Simulation summary

crystal; symmetry; system; method; work function [eV]
Mo3Si4Y2; P21/c, no. 14; (0 0 1) surface plane, Y termination above 2 Si; DFT (r2SCAN); 3.38
CuMg6O8Zn; P4/mmm, no. 123; (0 0 1) surface plane, MgZnO2 termination above Mg2O2; DFT (r2SCAN); 3.55